Computed values

PET-OMAD-S (machine-learned potential) run on AlSb [I-4m2], (100) facet, 21.7 Å film finished: surface energy = 0.54 J/m²